{"compound": "perovskite-type SrTiO₃ in which lanthanum replaces 6 of the strontium atoms and aluminum replaces 6 of the titanium atoms in 8 formula units", "system": "one quasi-random cell, stress-free, space group Ama2, pseudocubic axes a ≤ b ≤ c, single domain at 0 K and fixed strain", "method": "PBEsol", "remark": "not checked against measurements; omits the quantum motion that keeps real SrTiO3 non-polar", "dielectric constant along a between fields of ±1 MV/cm": 37.0, "field-induced polarization along a at 1 MV/cm [μC cm⁻²]": 3.19, "energy storage density at 1 MV/cm along the a axis [J/cm³]": 1.59}
{"compound": "TiO₂ in the rutile structure with Be on 1 of the Ti sites and 1 O site left vacant in 16 formula units", "system": "lowest-energy arrangement identified, unstressed, P1, a ≤ b in the ideal rutile setting, single-domain constant-strain response at 0 K", "method": "LDA", "remark": "the same calculation in r2SCAN+rVV10 missed its lab check; the rutile cell is partly reconstructed; the rutile cell can't hold a distortion that may lower it; the cell is polar, so this may be a frozen ferroelectric's response; undoped rutile TiO2 comes out much too soft", "c-axis relative permittivity between −1 and +1 MV/cm": 147, "P(1 MV/cm) − P(0) along c in the stiffer sense [μC cm⁻²]": 11.91, "Wst at 1 MV/cm (along c, stiffer sense) [J/cm³]": 5.50, "induced dipole moment per unit volume at 1 MV/cm along +c or −c, whichever is dielectrically softer [μC cm⁻²]": 13.85, "ESD at 1 MV/cm (along c, softer polarity) [J/cm³]": 6.50}
{"compound": "rock-salt MgO with 1 Be for Mg in 16 formula units", "system": "(001) film at -2% biaxial strain, space group Cm, pseudocubic axes a ≤ b, single domain at 0 K and fixed strain", "method": "LDA", "remark": "not checked against measurements; r2SCAN+rVV10 misses the rise in permittivity seen in real (Be,Mg)O films", "out-of-plane differential permittivity averaged over fields from −1 to +1 MV/cm": 12.0, "induced polarization along the film normal at E = 1 MV/cm (stiffer bias polarity) [μC cm⁻²]": 0.97, "stored energy density U (E = 1 MV/cm, out of plane, stiffer polarity) [J/cm³]": 0.49}
{"compound": "perovskite-type BaTiO₃", "system": "(001) film at +2% biaxial strain, space group Amm2, pseudocubic axes a ≤ b, single domain at 0 K and fixed strain", "method": "r2SCAN+rVV10 with PBEsol's Born charges and ε∞", "remark": "this method missed its lab check; the cell is polar, so this may be a frozen ferroelectric's response", "out-of-plane differential permittivity averaged over fields from −1 to +1 MV/cm": 112, "change in out-of-plane polarization from 0 to 1 MV/cm [μC cm⁻²]": 9.85, "out-of-plane Wst at 1 MV/cm [J/cm³]": 4.49}
{"compound": "a (001) superlattice of rock-salt MgO and BeO", "system": "4 and 2 cation planes in turn, stress-free, space group Pmn21, pseudocubic axes a ≤ b, single domain at 0 K and fixed strain", "method": "PBEsol", "remark": "not checked against measurements; the rock-salt cell is probably only metastable; r2SCAN+rVV10 misses the rise in permittivity seen in real (Be,Mg)O films", "cross-plane relative permittivity εr between applied fields of ±1 MV/cm": 12.0, "induced polarization perpendicular to the layers at E = 1 MV/cm [μC cm⁻²]": 0.97, "Wst (1 MV/cm, E ⊥ layers) [J/cm³]": 0.49}
{"compound": "CaTiO₃ (perovskite, 8 f.u.) with 1 Al-for-Ti and 1 Ta-for-Ti substitutions", "system": "lowest arrangement found, stress-free, space group P-1, pseudocubic axes a ≤ b ≤ c, single domain at 0 K and fixed strain", "method": "LDA", "remark": "the same calculation in r2SCAN+rVV10 missed its lab check; r2SCAN+rVV10 overestimates undoped CaTiO3's permittivity", "c-axis relative permittivity between −1 and +1 MV/cm": 96.2, "change in c-axis polarization from 0 to 1 MV/cm [μC cm⁻²]": 8.43, "dielectric energy density at an applied field of 1 MV/cm in the c direction [J/cm³]": 3.85}
{"compound": "TiO₂ in the rutile structure with Ga on 2 of the Ti sites and 1 O site left vacant in 8 formula units", "system": "fully strained single-domain (101) epilayer on MoO₂, lowest-energy configuration sampled, SG P1, axes as in ideal rutile, at 0 K and constant strain", "method": "r2SCAN+rVV10 with PBEsol's Born charges and ε∞", "remark": "this method missed its lab check; for one orientation of the dopants; undoped rutile TiO2 comes out much too soft", "out-of-plane differential permittivity averaged over fields from −1 to +1 MV/cm": 49.2, "induced polarization along the film normal at E = 1 MV/cm (stiffer bias polarity) [μC cm⁻²]": 4.25, "stored energy density U (E = 1 MV/cm, out of plane, stiffer polarity) [J/cm³]": 2.12}
{"compound": "perovskite (SrHfO₃)_8 cell with La occupying 2 of the Sr positions and 1 more left vacant", "system": "minimum-energy configuration among those sampled, fully optimized, Pm symmetry, a ≤ b ≤ c in pseudocubic notation, monodomain, clamped-cell response at 0 K", "method": "r2SCAN+rVV10 with PBEsol's Born charges and ε∞", "remark": "not checked against measurements", "b-axis large-signal dielectric constant κ for a ±1 MV/cm field swing": 28.7, "change in b-axis polarization from 0 to 1 MV/cm, for the stiffer sign of the field [μC cm⁻²]": 2.43, "stored energy density U under an electric field of 1 MV/cm in the less polarizable sense along b [J/cm³]": 1.20, "b-axis polarization induced by a 1 MV/cm field of the softer polarity [μC cm⁻²]": 2.48, "b-axis energy storage density (ESD) at 1 MV/cm in the softer sense [J/cm³]": 1.24}
{"compound": "anatase TiO₂ co-doped with 1 Mg on Ti and 2 F on O sites per 16 formula units", "system": "most stable configuration found, cell and ions fully relaxed, C2 symmetry, ideal anatase axes (a ≤ b), single-domain response at fixed strain, T = 0 K", "method": "LDA", "remark": "the same calculation in r2SCAN+rVV10 missed its lab check", "b-axis large-signal dielectric constant κ for a ±1 MV/cm field swing": 50.3, "change in b-axis polarization from 0 to 1 MV/cm, for the stiffer sign of the field [μC cm⁻²]": 4.35, "stored energy density U under an electric field of 1 MV/cm in the less polarizable sense along b [J/cm³]": 2.16, "b-axis polarization induced by a 1 MV/cm field of the softer polarity [μC cm⁻²]": 4.38, "b-axis energy storage density (ESD) at 1 MV/cm in the softer sense [J/cm³]": 2.18}
{"compound": "anatase TiO₂/ZrO₂ (001) superlattice", "system": "2 and 2 cation planes in turn, stress-free, space group P21/m, the ideal anatase cell's axes a ≤ b, single domain at 0 K and fixed strain", "method": "PBEsol", "remark": "the same calculation in r2SCAN+rVV10 missed its lab check", "cross-plane relative permittivity εr between applied fields of ±1 MV/cm": 18.9, "induced polarization perpendicular to the layers at E = 1 MV/cm [μC cm⁻²]": 1.59, "Wst (1 MV/cm, E ⊥ layers) [J/cm³]": 0.79}
{"compound": "TiO₂ in the rutile structure with Al on 2 of the Ti sites and 1 O site left vacant in 8 formula units", "system": "pseudomorphic (110) film on SnO₂, lowest-energy arrangement identified, space group P1, parent rutile axes, a ≤ b, single-domain constant-strain response at 0 K", "method": "PBEsol", "remark": "the same calculation in r2SCAN+rVV10 missed its lab check; the cell is polar, so this may be a frozen ferroelectric's response; undoped rutile TiO2 comes out much too soft", "out-of-plane differential permittivity averaged over fields from −1 to +1 MV/cm": 54.2, "induced polarization along the film normal at E = 1 MV/cm (stiffer bias polarity) [μC cm⁻²]": 4.25, "stored energy density U (E = 1 MV/cm, out of plane, stiffer polarity) [J/cm³]": 1.99}
{"compound": "anatase TiO₂ supercell of 8 formula units with 2 Ti replaced by Dy and 1 O vacancy", "system": "most stable configuration found, cell and ions fully relaxed, P1 symmetry, ideal anatase axes (a ≤ b), single-domain response at fixed strain, T = 0 K", "method": "r2SCAN+rVV10 with PBEsol's Born charges and ε∞", "remark": "this method missed its lab check; the anatase cell is probably only metastable; the anatase cell is partly reconstructed", "b-axis large-signal dielectric constant κ for a ±1 MV/cm field swing": 23.6, "change in b-axis polarization from 0 to 1 MV/cm, for the stiffer sign of the field [μC cm⁻²]": 1.94, "stored energy density U under an electric field of 1 MV/cm in the less polarizable sense along b [J/cm³]": 0.97, "b-axis polarization induced by a 1 MV/cm field of the softer polarity [μC cm⁻²]": 2.06, "b-axis energy storage density (ESD) at 1 MV/cm in the softer sense [J/cm³]": 1.03}
{"compound": "perovskite-type SrTiO₃", "system": "(111) film at 0% biaxial strain, space group Cc, pseudocubic axes a ≤ b ≤ c, single domain at 0 K and fixed strain", "method": "PBEsol", "remark": "the same calculation in r2SCAN+rVV10 missed its lab check; functionals disagree on whether it's polar; seems to include a switch that may be irreversible; the cell is polar, so this may be a frozen ferroelectric's response; its symmetry isn't settled; omits the quantum motion that keeps real SrTiO3 non-polar", "out-of-plane differential permittivity averaged over fields from −1 to +1 MV/cm": 340, "induced polarization along the film normal at E = 1 MV/cm (stiffer bias polarity) [μC cm⁻²]": 9.18, "stored energy density U (E = 1 MV/cm, out of plane, stiffer polarity) [J/cm³]": 4.04}
{"compound": "perovskite-type CaHfO₃", "system": "single-domain P21/m film, (001) orientation, biaxial strain of +3%, a ≤ b in pseudocubic notation, fixed cell at 0 K", "method": "r2SCAN+rVV10 with PBEsol's Born charges and ε∞", "remark": "not checked against measurements", "out-of-plane differential permittivity averaged over fields from −1 to +1 MV/cm": 21.5, "change in out-of-plane polarization from 0 to 1 MV/cm [μC cm⁻²]": 1.81, "out-of-plane Wst at 1 MV/cm [J/cm³]": 0.91}
{"compound": "perovskite (SrTiO₃)_4 containing 1 substitutional Ba at Sr positions", "system": "(110) film at +2% biaxial strain, space group Pm, pseudocubic axes a ≤ b, single domain at 0 K and fixed strain", "method": "r2SCAN+rVV10 with PBEsol's Born charges and ε∞", "remark": "this method missed its lab check; for one orientation of the dopants; the field probably drives it into or near another form; the cell is polar, so this may be a frozen ferroelectric's response; omits the quantum motion that keeps real SrTiO3 non-polar", "out-of-plane differential permittivity averaged over fields from −1 to +1 MV/cm": 283, "change in out-of-plane polarization from 0 to 1 MV/cm [μC cm⁻²]": 24.96, "out-of-plane Wst at 1 MV/cm [J/cm³]": 12.35}
{"compound": "Sr₅Ti₄O₁₃ member of the Ruddlesden-Popper homologous series", "system": "(001) film clamped to the lattice of SrMoO3, space group Cmc21, the ideal Ruddlesden-Popper cell's axes a ≤ b, single domain at 0 K and fixed strain", "method": "LDA", "remark": "the same calculation in r2SCAN+rVV10 missed its lab check; the cell is polar, so this may be a frozen ferroelectric's response", "out-of-plane differential permittivity averaged over fields from −1 to +1 MV/cm": 34.5, "change in out-of-plane polarization from 0 to 1 MV/cm [μC cm⁻²]": 2.96, "out-of-plane Wst at 1 MV/cm [J/cm³]": 1.48}
{"compound": "anatase TiO₂:Zr (1 Zr_Ti per 8 f.u.)", "system": "coherent (101) film at 0% biaxial strain, one P4̄2m domain, with a, b, c as in ideal anatase, 0 K, strain held constant", "method": "PBEsol", "remark": "the same calculation in r2SCAN+rVV10 missed its lab check", "out-of-plane differential permittivity averaged over fields from −1 to +1 MV/cm": 74.0, "induced polarization along the film normal at E = 1 MV/cm (stiffer bias polarity) [μC cm⁻²]": 6.29, "stored energy density U (E = 1 MV/cm, out of plane, stiffer polarity) [J/cm³]": 2.92}
{"compound": "perovskite-type GdScO₃", "system": "(001) film at +3% biaxial strain, space group Cc, pseudocubic axes a ≤ b, single domain at 0 K and fixed strain", "method": "r2SCAN+rVV10 with PBEsol's Born charges and ε∞", "remark": "not checked against measurements", "out-of-plane differential permittivity averaged over fields from −1 to +1 MV/cm": 18.1, "induced polarization along the film normal at E = 1 MV/cm (stiffer bias polarity) [μC cm⁻²]": 1.52, "stored energy density U (E = 1 MV/cm, out of plane, stiffer polarity) [J/cm³]": 0.73}
{"compound": "MgO:Be (rock salt, 4 Be_Mg in 16 f.u.)", "system": "one quasi-random cell, (111) film clamped to the lattice of NbN, space group P1, pseudocubic axes a ≤ b ≤ c, single domain at 0 K and fixed strain", "method": "LDA", "remark": "not checked against measurements; the rock-salt cell is probably only metastable; the rock-salt cell is far from its ideal form; for one orientation of the dopants; r2SCAN+rVV10 misses the rise in permittivity seen in real (Be,Mg)O films", "out-of-plane differential permittivity averaged over fields from −1 to +1 MV/cm": 12.4, "induced polarization along the film normal at E = 1 MV/cm (stiffer bias polarity) [μC cm⁻²]": 0.99, "stored energy density U (E = 1 MV/cm, out of plane, stiffer polarity) [J/cm³]": 0.49}
{"compound": "MgO:Be (rock salt, 2 Be_Mg in 16 f.u.)", "system": "one quasi-random cell, (111) film clamped to the lattice of TiN, space group P1, pseudocubic axes a ≤ b ≤ c, single domain at 0 K and fixed strain", "method": "r2SCAN+rVV10 with PBEsol's Born charges and ε∞", "remark": "not checked against measurements; r2SCAN+rVV10 misses the rise in permittivity seen in real (Be,Mg)O films", "out-of-plane differential permittivity averaged over fields from −1 to +1 MV/cm": 9.89, "change in out-of-plane polarization from 0 to 1 MV/cm [μC cm⁻²]": 0.79, "out-of-plane Wst at 1 MV/cm [J/cm³]": 0.39}
{"compound": "perovskite (SrTiO₃)_8 containing 4 substitutional Ca at Sr positions", "system": "one quasi-random cell, (001) film at 0% biaxial strain, space group Pm, pseudocubic axes a ≤ b, single domain at 0 K and fixed strain", "method": "LDA", "remark": "the same calculation in r2SCAN+rVV10 missed its lab check; the perovskite cell's tilts and polarity may come from its cation order; for one orientation of the dopants; the cell is polar, so this may be a frozen ferroelectric's response; omits the quantum motion that keeps real SrTiO3 non-polar", "out-of-plane differential permittivity averaged over fields from −1 to +1 MV/cm": 120, "change in out-of-plane polarization from 0 to 1 MV/cm [μC cm⁻²]": 10.52, "out-of-plane Wst at 1 MV/cm [J/cm³]": 5.07}
{"compound": "(110) SrO/BaO superlattice in the rock-salt structure", "system": "2 and 2 cation planes in turn, stress-free, space group Pmmn, pseudocubic axes a ≤ b, single domain at 0 K and fixed strain", "method": "r2SCAN+rVV10 with PBEsol's Born charges and ε∞", "remark": "not checked against measurements", "cross-plane relative permittivity εr between applied fields of ±1 MV/cm": 27.1, "induced polarization perpendicular to the layers at E = 1 MV/cm [μC cm⁻²]": 2.31, "Wst (1 MV/cm, E ⊥ layers) [J/cm³]": 1.15}
{"compound": "perovskite AgNbO3", "system": "stress-free, space group P21/c, pseudocubic axes a ≤ b ≤ c, single domain at 0 K and fixed strain", "method": "PBEsol", "remark": "the same calculation in r2SCAN+rVV10 missed its lab check; the field probably drives it into or near another form", "b-axis large-signal dielectric constant κ for a ±1 MV/cm field swing": 265, "b-axis polarization induced by an electric field of 1 MV/cm [μC cm⁻²]": 23.33, "stored energy density U under an electric field of 1 MV/cm along b [J/cm³]": 11.29}
{"compound": "rutile TiO2 with 2 Ga for Ti and 1 O vacancy in 8 formula units", "system": "lowest arrangement found, (110) film clamped to the lattice of RuO2, space group P1, the ideal rutile cell's axes a ≤ b, single domain at 0 K and fixed strain", "method": "PBEsol", "remark": "the same calculation in r2SCAN+rVV10 missed its lab check; for one orientation of the dopants; the cell is polar, so this may be a frozen ferroelectric's response; undoped rutile TiO2 comes out much too soft", "out-of-plane differential permittivity averaged over fields from −1 to +1 MV/cm": 90.4, "induced polarization along the film normal at E = 1 MV/cm (stiffer bias polarity) [μC cm⁻²]": 5.99, "stored energy density U (E = 1 MV/cm, out of plane, stiffer polarity) [J/cm³]": 2.80}